Computed values

Task: estimate the r²SCAN+rVV10 with HSE06 band edges result for the point defect Ta(Ge) in ordered GeSe₀.₂₅S₀.₇₅ (P-1, #2) (ordered alloy, Wyckoff site 2i with 3 S neighbors at an average distance of 2.44 Å, chemical potentials of the pure elements) (remark: not checked against measurements).
Answer: formation energy for EF in the middle of the band gap 0.56 eV and stable charge state q at midgap EF 0.00 e